r2SCAN predicts that trigonal Ga2B4As3Sb3 (P3m1) (+1% biaxial strain parallel to (0001)) has a minimum optical phonon frequency ω_min at the Γ point (imaginary modes negative) of 50.67 1/cm.
r2SCAN+rVV10 gives Mg2PbSiPAs3 (P1) a formation energy from the elements of -0.33 eV atom⁻¹.
HSE06 gives tetragonal PtCoSi (P4/nmm) a formation energy from the elements of -0.43 eV atom⁻¹.
In the lab, La2O3 (P-3m1) shows a formation enthalpy of -1794 kJ/mol (A-type). HSE06 predicts that A-La2O3 (remark: doubtful: it includes the strain energy of another functional's geometry) has a formation energy from the elements of -3.59 eV atom⁻¹.
HSE12 predicts that orthorhombic ordered Cd0.25Hg0.75Te (Amm2) (+5.4% shear, axes [001] and [100]) (remark: doubtful: the result may have an error that comes from the set-up or the analysis) has an elastic strain energy of 8.699 meV atom⁻¹ and a τ of 1.335 GPa.
rVV10 predicts that tetragonal ZrTa3Si4Te4 (I4mm) has a bulk modulus B of 55 GPa.
HSEsol+SOC gives orthorhombic ZnYAl4 (Immm) an electronic density of states near the Fermi level (within about 0.2 eV) of 0.272 states/eV per atom.
HSE06 predicts that tetragonal Ti2FeIr2NiAl2 (P-4m2) (remark: without LO-TO splitting) has a highest-frequency Γ mode without LO–TO splitting of 422 1/cm.
r2SCAN gives Ti2NbPd (Cmmm) an electronic density of states near the Fermi level (within about 0.4 eV) of 0.943 states/eV per atom.
HSE06 gives Mg5ScPd3Zn3 (Imm2) an electronic density of states near the Fermi level (within about 0.4 eV) of 0.327 states/eV per atom.
SevenNet-0+D3(BJ) (machine-learned potential) predicts that trigonal K2Mg2Si2O7 (P-31m) (under 3 GPa pressure) has a minimum optical phonon frequency ω_min at the Γ point (imaginary modes negative) of 144.4 1/cm.
evGW@r2SCAN gives Sc3InN4 (I4/mmm) (at 3 GPa) a calculated energy gap of 1.93 eV.
PBEsol gives orthorhombic ZnCu2SiS4 (Pmn2_1) (remark: without LO-TO splitting) a highest-frequency Γ mode without LO–TO splitting of 510 1/cm.
optB86b-vdW predicts that rhombohedral BePb3S2Te2 (R3m) has a CBM effective mass of 0.62 m_e.
SevenNet-0 (machine-learned potential) gives tetragonal AuIn3Sb2Te2 (P-4m2) (lattice fixed to that of AgIn3Sb2Te2) a minimum optical phonon frequency ω_min at the Γ point (imaginary modes negative) of 22.11 1/cm.
PBEsol predicts that tetragonal CaAgSbO4 (I-4) (remark: doubtful) has a ⟨ε∞⟩ of 3.495 and a directionally averaged long-wavelength refractive index of 1.870.
HSE06 predicts that hexagonal Ta2Sn (P6_3/mmc) (lattice fixed to that of Ta2Al) has a minimum optical phonon frequency ω_min at the Γ point (imaginary modes negative) of -85.05 1/cm.
PBEsol predicts that tetragonal SnCd4Se5 (I-4) (+3% biaxial strain parallel to (001)) has a minimum optical phonon frequency ω_min at the Γ point (imaginary modes negative) of 36.43 1/cm, a ⟨ε∞⟩ of 8.398 and a directionally averaged long-wavelength refractive index of 2.898.
rev-vdW-DF2 predicts that tetragonal ZrCuGe2 (P4/nmm) has a volume per atom of 16.9 Å^3/atom.
vdW-DF-cx gives cubic Mg2C (Fm-3m) (-1.5% biaxial strain parallel to (001)) an elastic strain energy of 5.152 meV atom⁻¹ and an average of the two in-plane principal stresses (tension taken as positive) of -4.207 GPa.
HSE06 predicts that MoTe3S8 (R-3m) (remark: doubtful: it includes the strain energy of another functional's geometry) has a formation energy from the elements of 0.00 eV atom⁻¹.
PBEsol gives KBaP (F-43m) (remark: doubtful) a static dielectric constant ε0 of 10.6.
PBEsol gives tetragonal SrZn2MgGa (I4mm) (remark: without LO-TO splitting) a highest-frequency Γ mode without LO–TO splitting of 258 1/cm.
HSE06 gives tetragonal LaVO4 (I41/amd) (at 4.5 GPa) a calculated smallest direct gap of 4.719 eV.
PBEsol gives tetragonal LaScAg2F8 (I4/mmm) a Debye temperature from elastic constants of 302.5 K.
PBEsol gives AlGeSi6 (R3) a calculated energy gap of 0.00 eV.
BEEF-vdW predicts that tetragonal Ti3MoCuNi (I4/mmm) has an electronic density of states near the Fermi level (within about 0.4 eV) of 1.164 states/eV per atom.
rVV10 predicts that monoclinic ZrV2S2Se4 (C2/m) has a minimum optical phonon frequency ω_min at the Γ point (imaginary modes negative) of 64.58 1/cm.
HSE06 gives rhombohedral RbK2ScCl6 (R-3) a formation energy from the elements of -2.23 eV atom⁻¹.
LDA predicts that YHSe2 (P21/m) (remark: doubtful: it includes the strain energy of another functional's geometry) has a formation energy from the elements of -1.18 eV atom⁻¹.
PBEsol predicts that orthorhombic Cs2SnBrI3 (Immm) has a harmonic mean of the directional hole effective masses of 0.114 m_e, a Voigt–Reuss–Hill shear modulus of 5.24 GPa, a Young's modulus (Voigt–Reuss–Hill average) of 13.95 GPa, a Poisson's ratio (Hill) of 0.332 and a vL (polycrystal) of 2.218 km s⁻¹.
vdW-DF-C09 gives orthorhombic ordered Ga0.5Al0.5N (Pmmn) (-3% biaxial (100) strain at constant perpendicular cell length) an elastic strain energy of 33.78 meV atom⁻¹ and an average of the two in-plane principal stresses (tension taken as positive) of -21.24 GPa.